First-principles data

hybrid DFT (HSE06) run on FeZn2Cu (space group P4/mmm) finished: density of states within about 0.2 eV of the Fermi energy = 0.295 states/eV per atom, spin polarization P close to the Fermi level = -24.54 %, maximum atom-resolved spin moment = 3.201 Bohr magnetons
DFT-PBEsol run on wurtzite ZnO (space group P63mc), -2% biaxial strain in the (10-10) plane finished: lowest zone-center optical phonon frequency (negative if imaginary) = 84.48 1/cm